In₄As₃N (space group Pm-3m) by PBE (remark: doubtful) -> density of states within about 0.4 eV of the Fermi level 0.476 states/eV per atom
In₄NP₂Sb (space group P-4m2) by WC (remark: doubtful) -> density of states within about 0.4 eV of the Fermi level 0.129 states/eV per atom
TaWTeS₃, nanosheet by r2SCAN -> density of states within about 0.4 eV of the Fermi level 0.394 states/eV per atom, energy of mixing from TaWS4 and TaWTe4 as such sheets 2.853 meV/atom
Ti4InAlC2 (space group P-6m2), neutral C vacancy, 32-atom cell by LDA -> density of states within about 0.4 eV of the Fermi level 0.474 states/eV per atom
HfTi₂N₃ (space group I4/mmm), neutral Ti_Hf center, 30 atoms per supercell by PBE -> density of states within about 0.4 eV of the Fermi level 0.413 states/eV per atom
SnGeTe4, sheet by PBEsol -> density of states within about 0.4 eV of the Fermi level 0.635 states/eV per atom
ordered Cs₀.₂₅K₀.₇₅ (space group P4/mmm) by PBE -> density of states within about 0.4 eV of the Fermi level 0.902 states/eV per atom
BaPtSi₃ (space group I4mm), Ir_Pt center, 1/5 substitution by r2SCAN -> density of states within about 0.4 eV of the Fermi level 0.300 states/eV per atom
Ru₃Cu₃Al₂ (space group R-3m) by AM05 -> density of states within about 0.4 eV of the Fermi level 0.693 states/eV per atom
TaWMo₂Se₈ (space group P-6m2), Sb_Mo center, with 16.7% antimony by optB88-vdW -> density of states within about 0.4 eV of the Fermi level 0.299 states/eV per atom
A15 Nb₃Ge (space group Pm-3n) by rev-vdW-DF2 (remark: doubtful) -> density of states within about 0.4 eV of the Fermi level 1.037 states/eV per atom
CeAs (space group Fm-3m), neutral Ce vacancy, 32-atom cell by r2SCAN -> density of states within about 0.4 eV of the Fermi level 0.904 states/eV per atom, spin polarisation near the Fermi level 82.02 %, largest spin moment on one atom 0.760 μB
K2NO8I (space group I-4m2) by LDA (remark: doubtful: the average over energy may be far from the value at the Fermi level itself, and can even change the other way) -> density of states within about 0.4 eV of the Fermi level 0.619 states/eV per atom
Ge₂SiC (space group P3m1), Mg_Si center, 1/9 substitution by GFN1-xTB (tight binding) -> density of states within about 0.4 eV of the Fermi level 0.172 states/eV per atom
TiVFe₂ (space group P4/mmm), +1% biaxial strain in the (001) plane by PBE -> density of states within about 0.4 eV of the Fermi level 0.909 states/eV per atom, spin polarisation near the Fermi level 43.80 %, largest spin moment on one atom 0.587 μB
GaGe₂SbTe₅ (space group P3m1), Sn_Sb center, 1/4 substitution by r²SCAN+rVV10 -> density of states within about 0.4 eV of the Fermi level 0.323 states/eV per atom